{"formula": "rhombohedral Ti2Si3C5", "sg": "R3m, #160", "xc": "SCAN+rVV10", "computed VBM–CBM gap [eV]": 1.21}
{"formula": "monoclinic GeCO2Cl", "sg": "C2/m, #12", "xc": "HSE", "computed VBM–CBM gap [eV]": 3.69}